crystal	symmetry	theory	perceptual lightness L*	a*	CIELAB b*	C*
Y6Bi3Sb2Se	C2/m, no. 12	r2SCAN+rVV10	68	1	0.00	1
Ta13Mo3	Amm2	r2SCAN	76	1	0.00	1
CaMgAu2Ga2	P-3m1, no. 164	r2SCAN	81	8	12	14
Sc4NiPt5	C2/m, no. 12	r2SCAN	77	0.00	1	1
Cu9Zn2Ga	P4/mmm	r2SCAN	86	9	13	16
SrRhN	P42/mmc, no. 131	r2SCAN	69	15	-4	16
Sc4SnC2Bi	P-6m2, no. 187	r2SCAN	78	0.00	9	9
Sr2Cu2Ag	Immm	r2SCAN	82	0.00	7	7